At the PBEsol on HSE06 geometries level, the (C_{O}–Nb_{Zr}) defect complex in m-zirconia (charge -2, spin 1/2, on the O site with 4 Zr at a mean 2.21 Å, about C1 symmetry, nucleus: Nb with 1 C at 2.02 Å and 6 O at 2.10 to 2.33 Å, part of the defect and with the most spin) (remark: transition-metal guests' couplings missed their lab check; much of the isotropic part may be the PAW potential's error; the PAW potential put a test molecule's isotropic part far off; the orbital term is left out, and may be large) shows an isotropic HFCC of niobium-93 of -136 MHz.